* elementary step Ru(acac)(CO)* → Ru(CO)* + acac* over Ru(10-11), acac: acetylacetonate: rev-vdW-DF2 (remark: the barrier may be too low, as DFT didn't follow the whole path) Ru-O distance in the transition state (breaking bond) 2.82 Å, magnitude of the transition state's imaginary frequency (rigid slab) 25 cm-1, net Bader charge on the adsorbate in the transition state -1.17 e, zero-point correction to the forward barrier -0.03 eV